{"compound": "dissociative attachment process e + GaH₃(NH₃) → H⁻ + GaH₂(NH₃) in the gas phase", "method": "ωB97M-V//ωB97X-D3(BJ)", "remark": "not checked against measurements", "thermochemical reaction threshold ΔE(0 K) [eV]": 2.78}
{"compound": "gas-phase dissociative electron attachment e⁻ + SiCl3(OiPr) → SiCl3⁻ + OiPr", "method": "r²SCAN-D4//ωB97X-D3(BJ)", "remark": "not checked against measurements", "thermochemical reaction threshold ΔE(0 K) [eV]": 2.08}